tetragonal Co<sub>10</sub>Mn<sub>8</sub>NiPd [I4/mmm], P = 7.5 GPa / r2SCAN / near-Fermi-level density of states (DOS, window half-width ≈ 0.4 eV): 0.825 states/eV per atom / spin polarisation near the Fermi level: 31.60 % / maximum site-projected spin moment: 2.962 μ_B
BaNb5O8 [P4/m] / LDA / near-Fermi-level density of states (DOS, window half-width ≈ 0.4 eV): 0.207 states/eV per atom